We ran DD-PBE0 on HSE06 geometries on Li on Ga's site next to interstitial Li in beta-Ga2O3 in C2/m (charge 0, spin 1/2, on the Ga site with 4 O at a mean 1.84 Å, about C1 symmetry, nucleus: Ga with 4 O at 1.82 to 1.86 Å, 3.31 Å from the atom with the most spin) (remark: a lower, rearranged state exists; the isotropic part lacks core polarization) and found that its A_iso(⁶⁹Ga) is -15.9 MHz and its axial hyperfine coupling constant b of ⁶⁹Ga (with A∥ = a + 2b) is 0.48 MHz. We ran HSE on the (V(N)–Mn(Ga)) defect complex in GaN (charge +2, spin 3/2, about Cs symmetry, nucleus: Ga with 3 N at 1.89 to 1.90 Å, 3.48 Å from the atom with the most spin, mean of 2 alike) (remark: may be spin-contaminated; the isotropic part lacks core polarization) and found that its A_iso(⁶⁹Ga) is -24.7 MHz and its axial hyperfine coupling constant b of ⁶⁹Ga (with A∥ = a + 2b) is -8.50 MHz. We ran DD-PBE0 on HSE06 geometries on the (V(Ga)–As(Ga)) defect complex in GaAs (charge 0, spin 1/2, about C1 symmetry, nucleus: Ga with 4 As at 2.43 to 2.52 Å, 2.43 Å from the atom with the most spin) (remark: probably depends on the cell's size; the isotropic part lacks core polarization) and found that its A_iso(⁶⁹Ga) is -32.1 MHz and its axial hyperfine coupling constant b of ⁶⁹Ga (with A∥ = a + 2b) is 4.50 MHz.